Hf$_{33.33}$O$_{66.67}$ glass, point defect Pb$_{Hf}$, mean of the individual site values; hybrid DFT (HSE06) (remark: this method missed its lab check; a learned potential made the glass); vertical level above valence band (charge +1 to 0): 2.48 eV; vertical level below conduction band (charge +1 to 0): 3.18 eV; vertical level above valence band (charge 0 to -1): 4.45 eV; vertical level below conduction band (charge 0 to -1): 1.21 eV; vertical level above valence band (charge -1 to 0): 1.43 eV; vertical level below conduction band (charge -1 to 0): 4.22 eV
Si$_{0.31}$C$_{0.38}$H$_{0.31}$ glass (2.325 g/cm3); r2SCAN+rVV10 (remark: a learned potential made the glass); harmonic heat capacity (100 K): 0.182 J/(g K); harmonic heat capacity (150 K): 0.360 J/(g K); harmonic heat capacity (200 K): 0.539 J/(g K); harmonic heat capacity (250 K): 0.706 J/(g K); harmonic heat capacity (300 K): 0.853 J/(g K); harmonic heat capacity (400 K): 1.08 J/(g K)
SiO$_{2}$-CaO glass (molar ratio 72:28); r2SCAN+rVV10 (remark: a learned potential made the glass); density: 2.59 g/cm³
HfO$_{2}$-Ta$_{2}$O$_{5}$-SiO$_{2}$ glass (molar ratio 75.6:11.1:13.3); r2SCAN+rVV10 (remark: a learned potential made the glass); density: 8.135 g/cm³; Young's modulus: 120.163 GPa; mean coordination of the cations: 5.859; mean bond length: 2.037 Å; formation energy: -3.467 eV/atom
Te$_{56}$As$_{20}$Ga$_{15}$Ge$_{9}$ glass; r2SCAN+rVV10 (remark: a learned potential made the glass; its conductivities tend to be high); Cahill-Pohl minimum thermal conductivity at 300 K: 0.27 W/(m K); Cahill-Pohl minimum thermal conductivity at high temperature: 0.27 W/(m K); longitudinal speed of sound: 2.37 km/s; transverse speed of sound: 1.31 km/s
Bi$_{2}$O$_{3}$-Ta$_{2}$O$_{5}$ glass (molar ratio 56:44); r2SCAN+rVV10 (remark: a learned potential made the glass); density: 8.31 g/cm³
Al$_{42.86}$N$_{14.29}$O$_{42.86}$ glass, point defect Li$_{i}$, mean of the individual site values; DFT (r2SCAN) (remark: the same calculation in HSE06 failed its lab check in oxides; a learned potential made the glass); transition level above valence band (+1/0): 3.82 eV
HfO$_{2}$-ZrO$_{2}$-Lu$_{2}$O$_{3}$-TiO$_{2}$ glass (molar ratio 54.3:30.9:6.4:8.5); r2SCAN+rVV10 (remark: a learned potential made the glass; this method failed its lab check; its conductivities tend to be low); Allen-Feldman thermal conductivity at 300 K: 0.864 W/(m K); thermal diffusivity at 300 K: 0.341 mm²/s